Computed values

formula	symmetry	method	shortest O–X distance (X in the first shell) [angstrom]	distance from O to its farthest first-shell neighbor [angstrom]
TlMoOCl4	C2	r²SCAN+rVV10	1.696	1.696
Ta2Lu3Y3O14	C2	DFT-r2SCAN	1.924	2.378
C4H4O2	P21	HSE06+D3	1.008	1.229
MoSr3O6	C2/m	DFT-HSE06	1.914	1.915
β-TaLi3O4	C2/c	DFT-r2SCAN	1.888	2.228
AsOFCl2	P21/c	r²SCAN+D3(BJ)	1.618	1.618
WLaO4	C2/c	DFT-r2SCAN	1.853	2.223
BiNbO4	C2/c	DFT-HSE06	1.864	1.919